Computed values

freestanding (011)-oriented Hf0.5Zr0.5O2 thin film 12 cation layers thick, cut from the ferroelectric orthorhombic Pca2_1 phase, polar c axis, layer-by-layer Hf/Zr ordering, no adsorbates by r²SCAN+rVV10 (remark: not checked against measurements; it may have no barrier to the lower form; only metastable) -> spacing between cation layers 7 and 8 (counted from the polarization's positive face) 1.791 Å, spacing between cation layers 8 and 9 (counted from the polarization's positive face) 1.836 Å, spacing between cation layers 9 and 10 (counted from the polarization's positive face) 1.716 Å, spacing between cation layers 10 and 11 (counted from the polarization's positive face) 1.957 Å, spacing between cation layers 11 and 12 (counted from the polarization's positive face) 1.506 Å